First-principles data

PBEsol run on Ag3Sn [Pmmn], D0a with b < c < a, relaxed shear, slip plane (010), shear direction [001] (remark: not checked against measurements) finished: engineering shear strain γ at the ideal shear strength = 11.6 %
r²SCAN run on AlAs [F-43m], in shear on (110) along [1-10], other stresses relaxed (remark: not checked against measurements; another distortion may set in much earlier) finished: engineering shear strain γ at the ideal shear strength = 49 %
PBEsol run on IrAl3 [P6_3/mmc], Na3As-type phase, under pure shear stress on (0001) along [-12-10] (remark: not checked against measurements; in r2SCAN an instability sets in before the peak) finished: engineering shear strain γ at the ideal shear strength = 28 %
r²SCAN run on ZrAl3 [I4/mmm], D0₂₃ structure, (001)[010] shear, all other stresses relaxed (remark: not checked against measurements) finished: engineering shear strain γ at the ideal shear strength = 24.5 %
PBEsol run on Si2N2O [Cmc21], sinoite structure, axes c < b < a, in shear on (001) along [110], other stresses relaxed (remark: not checked against measurements; the crystal gives way abruptly) finished: engineering shear strain γ at the ideal shear strength = 28 %